formula & space group & method & result \\
\hline
Ba3FeSbO7 & I4mm & r2SCAN+U & average on-site force constant of Ba 117 N/m; average on-site force constant of Fe 216 N/m; average on-site force constant of Sb 548 N/m; average on-site force constant of O 155 N/m \\
chalcopyrite ZnSnN2 & I-42d & r²SCAN & average on-site force constant of Zn 145 N/m; average on-site force constant of Sn 360 N/m; average on-site force constant of N 247 N/m \\
GaPSe$_4$ & I$\bar{4}$, No. 82 & r2SCAN+rVV10 & average on-site force constant of Ga 154 N/m; average on-site force constant of P 280 N/m; average on-site force constant of Se 132 N/m \\
CaCoP$_2$O$_7$ & P$\bar{1}$, No. 2 & r2SCAN+U & average on-site force constant of Ca 117 N/m; average on-site force constant of Co 142 N/m; average on-site force constant of P 1027 N/m; average on-site force constant of O 360 N/m \\
NiAs-type MgSe & P63/mmc & r²SCAN & average on-site force constant of Mg 68 N/m; average on-site force constant of Se 99 N/m \\
V$_3$GaN & Cmcm, No. 63 & r²SCAN & average on-site force constant of V 207 N/m; average on-site force constant of Ga 182 N/m; average on-site force constant of N 274 N/m \\
Li$_2$MgSi & P$\bar{4}$3m, No. 215 & r²SCAN & average on-site force constant of Li 40 N/m; average on-site force constant of Mg 84 N/m; average on-site force constant of Si 88 N/m \\
Hg$_2$BeTe$_3$ & Cmc2$_1$, No. 36 & r2SCAN+rVV10 & average on-site force constant of Hg 64 N/m; average on-site force constant of Be 94 N/m; average on-site force constant of Te 116 N/m \\
Ga$_2$SeS$_2$ & Cc, No. 9 & r²SCAN & average on-site force constant of Ga 174 N/m; average on-site force constant of Se 141 N/m; average on-site force constant of S 148 N/m \\
BaSr$_2$Fe$_2$O$_6$ & I4/mmm, No. 139 & r2SCAN+U & average on-site force constant of Ba 123 N/m; average on-site force constant of Sr 108 N/m; average on-site force constant of Fe 281 N/m; average on-site force constant of O 144 N/m \\
Mg2Cd2TeSe3 & C2 & r2SCAN+rVV10 & average on-site force constant of Mg 94 N/m; average on-site force constant of Cd 85 N/m; average on-site force constant of Te 111 N/m; average on-site force constant of Se 111 N/m \\
SnSO4 & P-1 & r2SCAN+rVV10 & average on-site force constant of Sn 118 N/m; average on-site force constant of S 1181 N/m; average on-site force constant of O 341 N/m \\
NaAg$_3$HfSe$_4$ & P$\bar{4}$3m, No. 215 & r2SCAN+rVV10 & average on-site force constant of Na 27 N/m; average on-site force constant of Ag 57 N/m; average on-site force constant of Hf 261 N/m; average on-site force constant of Se 123 N/m \\
samarium chromate(V) & I4$_1$22, No. 98 & r2SCAN+U & average on-site force constant of Sm 206 N/m; average on-site force constant of Cr 729 N/m; average on-site force constant of O 226 N/m \\
Bi$_2$ZnF$_{12}$ & P$\bar{1}$, No. 2 & r2SCAN+rVV10 & average on-site force constant of Bi 626 N/m; average on-site force constant of Zn 167 N/m; average on-site force constant of F 132 N/m \\
LaMg$_2$ZnP$_3$ & P6$_3$/mmc, No. 194 & r²SCAN & average on-site force constant of La 123 N/m; average on-site force constant of Mg 86 N/m; average on-site force constant of Zn 87 N/m; average on-site force constant of P 127 N/m \\
BiBO3 & P21/c & r²SCAN & average on-site force constant of Bi 206 N/m; average on-site force constant of B 596 N/m; average on-site force constant of O 295 N/m \\
SrSn$_4$(PO$_4$)$_6$ & R$\bar{3}$, No. 148 & r²SCAN & average on-site force constant of Sr 92 N/m; average on-site force constant of Sn 461 N/m; average on-site force constant of P 1029 N/m; average on-site force constant of O 365 N/m \\
LaCuSe$_2$ & P2$_1$/c, No. 14 & r²SCAN & average on-site force constant of La 107 N/m; average on-site force constant of Cu 46 N/m; average on-site force constant of Se 98 N/m \\
Sr$_2$DySbO$_6$ & P2$_1$/c, No. 14 & r²SCAN & average on-site force constant of Sr 105 N/m; average on-site force constant of Dy 278 N/m; average on-site force constant of Sb 592 N/m; average on-site force constant of O 186 N/m \\
CaPd$_2$Si$_2$ & I4/mmm, No. 139 & r²SCAN & average on-site force constant of Ca 74 N/m; average on-site force constant of Pd 114 N/m; average on-site force constant of Si 137 N/m \\
SrCu2O3 & Cmmm & r²SCAN & average on-site force constant of Sr 113 N/m; average on-site force constant of Cu 239 N/m; average on-site force constant of O 160 N/m \\
NiSn(BO3)2 & R-3 & r2SCAN+U & average on-site force constant of Ni 183 N/m; average on-site force constant of Sn 421 N/m; average on-site force constant of B 625 N/m; average on-site force constant of O 355 N/m \\
RhGeTe$_3$ & R$\bar{3}$, No. 148 & r2SCAN+rVV10 & average on-site force constant of Rh 190 N/m; average on-site force constant of Ge 181 N/m; average on-site force constant of Te 126 N/m \\
Ag$_2$CdSnS$_4$ & Pm, No. 6 & r2SCAN+rVV10 & average on-site force constant of Ag 49 N/m; average on-site force constant of Cd 105 N/m; average on-site force constant of Sn 195 N/m; average on-site force constant of S 122 N/m \\
LaPdIn$_2$ & Cmcm, No. 63 & r²SCAN & average on-site force constant of La 81 N/m; average on-site force constant of Pd 73 N/m; average on-site force constant of In 83 N/m \\
TbTaO4 & P2/c & r²SCAN & average on-site force constant of Tb 227 N/m; average on-site force constant of Ta 592 N/m; average on-site force constant of O 234 N/m \\
Y-123 (yttrium barium copper oxide) & - & r²SCAN & average on-site force constant of Ba 108 N/m; average on-site force constant of Y 164 N/m; average on-site force constant of Cu 231 N/m; average on-site force constant of O 132 N/m \\
Ca$_2$Ru$_2$O$_7$ & Fd$\bar{3}$m, No. 227 & r²SCAN & average on-site force constant of Ca 114 N/m; average on-site force constant of Ru 464 N/m; average on-site force constant of O 190 N/m \\
Na4P3 & Cmcm & r²SCAN & average on-site force constant of Na 34 N/m; average on-site force constant of P 120 N/m \\
Ca$_3$Cu$_2$Zn$_2$P$_4$ & P$\bar{3}$m1, No. 164 & r²SCAN & average on-site force constant of Ca 79 N/m; average on-site force constant of Cu 98 N/m; average on-site force constant of Zn 85 N/m; average on-site force constant of P 138 N/m \\
K3V(O2)4 & I-42m & r²SCAN & average on-site force constant of K 44 N/m; average on-site force constant of V 616 N/m; average on-site force constant of O 227 N/m \\